Calculated properties

Within DD-PBE0 on HSE06 geometries, Li on Mg's site next to Li on Mg's site in MgO in Fm-3m (charge -1, spin 1/2, about C2v symmetry, nucleus: Mg with 6 O at 2.06 to 2.14 Å, 4.78 Å from the atom with the most spin, mean of 2 alike) (remark: HSE06, which gave the structure, may spread the hole too far; the isotropic part lacks core polarization) is found to have an isotropic hyperfine constant a(²⁵Mg) of 0.25 MHz and an axial component b of the ²⁵Mg hyperfine tensor (A∥ = A_iso + 2b) of -0.08 MHz.